According to optB88-vdW//r²SCAN+rVV10, the reaction HfCl4 → HfCl3* + Cl* at a full inhibitor layer of butanal (bound by butanal → C4H7O* + ½ H2; 4.0 per nm²), less one molecule per cell, on clean W(110) surface (lateral cell area: 1.48 nm²) (remark: not checked against measurements) has a ΔETS (vs. separated reactants) of -1.99 eV, an activation barrier from the adsorbed state of 0.08 eV, an ETS(inhibited) − ETS(uninhibited), each at its best site of 0.45 eV and an energy of the adsorbed products relative to the separated reactants of -2.29 eV.
According to rev-vdW-DF2 on r²SCAN+rVV10 geometries, the reaction Si-O + HCl → Si-Cl + H-O of one molecule with one Si-O bond in low-k organosilicate glass (SiCOH) with a 2:3 CH3:Si ratio (Si27C18O45H54 supercell) (for one 1.63 Å Si–O bond selected for low transition-state energy, attacked Si coordinated by 3 O and 1 C, leaving O by 2 Si, Si–O–Si angle 140°) (remark: barely checked against measurements; the glass is a bond-switching model; probably about 0.2 eV too low, to judge by coupled cluster on molecules) has a transition state energy ETS (referenced to the free gas and pristine glass) of 0.78 eV and an activation energy relative to the molecule's lowest-energy state next to the bond of 1.11 eV.
At the r²SCAN on r²SCAN+rVV10 geometries level, the reaction Si-Si + HCl → Si-Cl + H-Si of one molecule with one Si-Si bond in amorphous Si40C44H60 (SiC:H, [H] = 42 at.%) (lowest of all such bonds tested) (remark: barely checked against measurements; the glass is a bond-switching model; probably about 0.2 eV too low, to judge by coupled cluster on molecules) shows a transition state energy ETS (referenced to the free gas and pristine glass) of 0.56 eV.
At the rev-vdW-DF2//r²SCAN+rVV10 level, the reaction Ru(tmm)(CO)3 → Ru(tmm)(CO)2* + CO* (Ru(tmm)(CO)3 = tricarbonyl(trimethylenemethane)ruthenium) at a full inhibitor layer of acetylacetone (enol) (bound by Hacac → C5H7O2* + H*; 2.6 per nm²) on bare C54-TiSi2(001) slab (lateral cell area: 1.57 nm²) (remark: not checked against measurements; a higher saddle may lie on the way; from a constrained structure, not a true saddle; the inhibitors move aside, over an unknown barrier; the slab has a lower form) shows a ΔETS (vs. separated reactants) of 1.91 eV, an activation barrier from the adsorbed state of 2.32 eV and an ETS(inhibited) − ETS(uninhibited), each at its best site of 4.17 eV.
At the RPBE//r²SCAN+rVV10 level, the reaction O-H* + MoOF4 → O-MoOF3* + HF on disordered RuO2 layer on Ru(0001), with 3.8 OH per nm² (a model of ruthenium's native oxide) (lateral cell area: 1.57 nm²) (remark: r2SCAN+rVV10 missed its lab check on barriers; its electronic state is in doubt; one patch of a glass that a learned potential made) shows a ΔETS (vs. separated reactants) of 0.25 eV.
At the HSE06-D3(BJ)//r²SCAN+rVV10 level, the reaction HfCl4 → HfCl3* + Cl* at a full inhibitor layer of bis(dimethylamino)dimethylsilane (bound by SiMe2(NMe2)2 + H* → SiC4H12N* + C2H7N; 1.7 per nm²) on amorphous HfO2 surface with an OH density of 6.7 nm⁻² (lateral cell area: 1.19 nm²) (remark: not checked against measurements; includes a rearrangement of the surface; one patch of a glass that a learned potential made) shows a ΔETS (vs. separated reactants) of -1.47 eV, an activation barrier from the adsorbed state of 0.98 eV, an ETS(inhibited) − ETS(uninhibited), each at its best site of 0.90 eV and an energy of the adsorbed products relative to the separated reactants of -1.58 eV.
According to rev-vdW-DF2//r²SCAN+rVV10, the etch step *Al + *OH + HF(g) → *Al-F + H2O(g) (HF turning OH into H2O) on (0001) surface of AlN with three quarters of the topmost aluminum atoms capped by OH and the remainder by H2O (lateral cell area of 1.00 nm²) (remark: not checked against measurements; the polar slab has an unscreened field; the surface is metastable, as it has a lower form) has an apparent activation barrier relative to the separated reactants of -0.23 eV and a reverse barrier from the adsorbed products of 0.46 eV.
At the HSE06-D3(BJ)//r²SCAN+rVV10 level, the reaction SiH3Me → SiH2Me* + H* (SiH3Me = methylsilane) on amorphous Al2O3 surface with an OH density of 7.2 nm⁻² (lateral cell area: 1.11 nm²) (remark: r2SCAN+rVV10 missed its lab check on barriers; one patch of a glass that a learned potential made; the slab has a lower form) shows a ΔETS (vs. separated reactants) of 0.40 eV.
According to rev-vdW-DF2//r²SCAN+rVV10, the reaction Ru(tmm)(CO)3 → Ru(tmm)(CO)2* + CO* (Ru(tmm)(CO)3 = tricarbonyl(trimethylenemethane)ruthenium) at a full inhibitor layer of butylphosphonic acid (bound by BuPO3H2 → PC4H10O3* + ½ H2; 5.6 per nm²) on clean TiN(100) (lateral cell area: 1.78 nm²) (remark: not checked against measurements; a surface atom is drawn up, over an unknown barrier; from a constrained structure, not a true saddle; its electronic state is in doubt) has a ΔETS (vs. separated reactants) of 10.63 eV, an activation barrier from the adsorbed state of 10.94 eV and an ETS(inhibited) − ETS(uninhibited), each at its best site of 10.93 eV.
According to ωB97M-V//r²SCAN+rVV10, the reaction O-H* + HfCpCl3 → O-Hf(C5H5)Cl2* + HCl (HfCpCl3 = trichloro(cyclopentadienyl)hafnium) on β-Si3N4(0001) with 6.0 OH and 6.0 NH per nm² (1.50 nm² cell) (remark: r2SCAN+rVV10 missed its lab check on barriers; the slab has a lower form) has a ΔETS (vs. separated reactants) of -0.16 eV.
According to r²SCAN+rVV10, the reaction O-H* + MoCl5 → O-MoCl4* + HCl at a full inhibitor layer of trimethoxy(phenyl)silane (bound by SiPh(OMe)3 + H* → SiC8H11O2* + CH4O; 2.1 per nm²), less one molecule per cell, on amorphous SiO2 surface with an OH density of 4.1 nm⁻² (lateral cell area: 1.45 nm²) (remark: not checked against measurements; one patch of a glass that a learned potential made; the reference layer relaxed to a lower form; the slab has a lower form) has a ΔETS (vs. separated reactants) of 0.04 eV, an activation barrier from the adsorbed state of 1.22 eV, an ETS(inhibited) − ETS(uninhibited), each at its best site of 0.45 eV, an energy of the adsorbed products relative to the separated reactants of -0.77 eV and a ΔE_rxn (separated reactants → separated products) of -0.43 eV.
At the rev-vdW-DF2//r²SCAN+rVV10 level, the reaction O-[C3H9Si]* + Hf(NMe2)4 → O-Hf(NMe2)3* + [C3H9Si]NMe2 (Hf(NMe2)4 = tetrakis(dimethylamido)hafnium) at a full inhibitor layer of (dimethylamino)trimethylsilane (bound by SiMe3(NMe2) + H* → SiC3H9* + C2H7N; 3.9 per nm²) on amorphous Ta2O5 surface with an OH density of 4.7 nm⁻² (lateral cell area: 1.27 nm²) (remark: not checked against measurements; from a constrained structure, not a true saddle; one patch of a glass that a learned potential made; the slab has a lower form) shows a ΔETS (vs. separated reactants) of 2.69 eV and an activation barrier from the adsorbed state of 3.31 eV.
At the rev-vdW-DF2//r²SCAN+rVV10 level, the reaction Hf(NMe2)4 → Hf(NMe2)3* + NMe2* (Hf(NMe2)4 = tetrakis(dimethylamido)hafnium) at a full inhibitor layer of pyrrole (bound by pyrrole → C4H4N* + ½ H2; 4.0 per nm²), less one molecule per cell, on bare Cu(111) (1.48 nm² cell) (remark: not checked against measurements; from a constrained structure, not a true saddle; the inhibitors move aside, over an unknown barrier) shows a ΔETS (vs. separated reactants) of -0.61 eV and an activation barrier from the adsorbed state of 0.36 eV.
According to r²SCAN+rVV10, the reaction Hf(NMe2)4 → Hf(NMe2)3* + NMe2* (Hf(NMe2)4 = tetrakis(dimethylamido)hafnium) at a full inhibitor layer of butanethiol (bound by BuSH → C4H9S* + ½ H2; 6.1 per nm²) on bare Co(0001) (1.47 nm² cell) (remark: not checked against measurements; a structure isn't fully relaxed; a surface atom is drawn up, over an unknown barrier; an inhibitor lifts off the surface, over an unknown barrier; from a constrained structure, not a true saddle; includes a rearrangement of the surface; the inhibitors move aside, over an unknown barrier) has a ΔETS (vs. separated reactants) of 3.90 eV and an activation barrier from the adsorbed state of 4.42 eV.
According to PBE0-D3(BJ) on r²SCAN+rVV10 geometries, the reaction Si-C + H2 → Si-H + H-C of one molecule with one Si-C bond in organosilicate glass (SiCOH) with 25% of the bridging O atoms replaced by CH2 (Si32C16O48H32 supercell) (for one representative 1.87 Å Si–C bond, attacked Si coordinated by 1 O and 3 C, leaving C by 2 H and 2 Si, at 109°, 110° and 116° to the breaking bond) (remark: barely checked against measurements; the glass is a bond-switching model; other bonds change too; probably about 0.2 eV too low, to judge by coupled cluster on molecules) has a transition state energy ETS (referenced to the free gas and pristine glass) of 3.02 eV and an activation energy relative to the molecule's lowest-energy state next to the bond of 3.12 eV.
At the rev-vdW-DF2//r²SCAN+rVV10 level, the reaction Mo(CO)6 → Mo(CO)5* + CO* at a full inhibitor layer of hexafluoroacetylacetone (enol) (bound by Hhfac → C5HO2F6* + ½ H2; 2.6 per nm²) on clean Mo(110) surface (lateral cell area: 1.54 nm²) (remark: not checked against measurements; the inhibitors move aside, over an unknown barrier; the top may be a constrained point on the way into the layer) shows a ΔETS (vs. separated reactants) of 3.72 eV and an ETS(inhibited) − ETS(uninhibited), each at its best site of 8.35 eV.